DFT results

Heusler Co₂ZnGe by r2SCAN => optical absorption per unit volume of a small spherical particle in water between 400 and 700 nm 19 μm²/μm³, optical absorption per unit volume of a small spherical particle in water between 700 and 1350 nm 6.5 μm²/μm³
nickel indium telluride Ni₃InTe₂ (I4/mmm, #139) by r2SCAN => optical absorption per unit volume of a small spherical particle in water between 400 and 700 nm 19 μm²/μm³, optical absorption per unit volume of a small spherical particle in water between 700 and 1350 nm 6.5 μm²/μm³
Sr-Mg-Ag-Bi compound Sr₂MgAg₃Bi₄ (P4̄m2, #115) by r2SCAN+rVV10 => optical absorption per unit volume of a small spherical particle in water between 400 and 700 nm 12 μm²/μm³, optical absorption per unit volume of a small spherical particle in water between 700 and 1350 nm 8.0 μm²/μm³
Pd-Au-In compound Pd₃Au₂In₄ (C2/m, #12) by r2SCAN => optical absorption per unit volume of a small spherical particle in water between 400 and 700 nm 19 μm²/μm³, optical absorption per unit volume of a small spherical particle in water between 700 and 1350 nm 3.9 μm²/μm³
Nb2RuPd6 (C2/m) by r2SCAN => optical absorption per unit volume of a small spherical particle in water between 400 and 700 nm 9.4 μm²/μm³, optical absorption per unit volume of a small spherical particle in water between 700 and 1350 nm 3.5 μm²/μm³
Sc3IrIn3Sn2 (P-62m) by r2SCAN => optical absorption per unit volume of a small spherical particle in water between 400 and 700 nm 9.0 μm²/μm³, optical absorption per unit volume of a small spherical particle in water between 700 and 1350 nm 3.5 μm²/μm³
Ru-Hf-Sn compound Ru₂HfSn (P4/mmm, #123) by r2SCAN => optical absorption per unit volume of a small spherical particle in water between 400 and 700 nm 7.8 μm²/μm³, optical absorption per unit volume of a small spherical particle in water between 700 and 1350 nm 4.5 μm²/μm³
thulium nickel germanide TmNi₂Ge₂ (I4/mmm, #139) by r2SCAN => optical absorption per unit volume of a small spherical particle in water between 400 and 700 nm 20 μm²/μm³, optical absorption per unit volume of a small spherical particle in water between 700 and 1350 nm 7.8 μm²/μm³